Computed values

Ga3NPAs (Cm) by PET-MAD-S 1.6 (machine-learned potential) → mean atomic volume 17.6 Å3/atom